First-principles data

formula  case  theory  remark  result
clean monoclinic HfO2(001) surface  surface Hf atom (bonded to 6 O; 0.8 Å below the adsorbate-free surface's top heavy atom) beside intact adsorbed iPrOH, adsorbed at an areal density of 0.95/nm²  r2SCAN+rVV10  the surface is metastable, as it has a lower form; at best metastable, as a reacted form is lower; a bond of the surface opens  smallest bonded Hf–O distance 2.03 Å; largest bond length d(Hf–O) 2.23 Å
α-cristobalite SiO2(101) with a single-silanol surface concentration of 4.9 × 10¹⁴ cm⁻²  reaction O-SiH2(SiH3)* + H2O → O-SiH2(OH)* + SiH4 (co-reactant's ligand exchange; following O-H* + Si3H8 → O-SiH2(SiH3)* + SiH4; the grafted Si is bonded to one O of the surface), in-plane supercell area of 1.63 nm²  transition-state theory on HSE06-D3(BJ)//r2SCAN+rVV10 with a ωB97M-V cluster correction  r2SCAN+rVV10 missed its lab check on barriers  log10 reaction rate (s⁻¹ per free site, from the gas, 1 Torr, 100 °C) -11.0; log10 reaction rate (s⁻¹ per free site, from the gas, 1 Torr, 200 °C) -8.5; log10 reaction rate (s⁻¹ per free site, from the gas, 1 Torr, 300 °C) -6.9; log10 reaction rate (s⁻¹ per free site, from the gas, 1 Torr, 400 °C) -5.7; log10 of the first-order rate constant in s⁻¹ for barrier crossing from the adsorbed state at 100 °C -8.9; log10 of the first-order rate constant in s⁻¹ for barrier crossing from the adsorbed state at 200 °C -4.7